First-principles data

According to GGA-PBE, InGa₂Al₃P₆ (space group Cm) (remark: doubtful) has an electron effective mass m* of 0.35 m₀. At the LDA level, a sheet of TlInAl₂Br₈ (space group P1̄) (1 layer) shows an electron effective mass m* of 0.58 m₀. According to PBE+D3, ordered Mg₀.₂Cd₀.₄Zn₀.₄Te (space group Imm2) has an electron effective mass m* of 0.10 m₀. According to PBE+D3(BJ), a sheet of Sb2S3 (space group Pnma) (2 layers) has an electron effective mass m* of 0.27 m₀.